Simulation summary

beta-FeB | PBEsol | theoretical E_gap: 0.00 eV [observed: band gap = 0 eV (a metal, no gap)]
MgTaRh2 [P4/mmm, no. 123] | LDA (VWN) | N(E) within ~0.2 eV of E_F: 0.762 states/eV per atom | average v_F: 3.911 10⁵ m/s